Computed values

- CaLaInO2 [I4mm]: r2SCAN meta-GGA computed E_gap 0.0 eV
- CoNi4 [I4/m], (231) facet: r2SCAN meta-GGA surface energy γ 2.5 J/m2
- ZnIn3SnN5 [P21]: r2SCAN+rVV10 net spin moment 0.0 Bohr magnetons per atom
- Rh3Ga7 [Im-3m]: r2SCAN meta-GGA net spin moment 0.0 Bohr magnetons per atom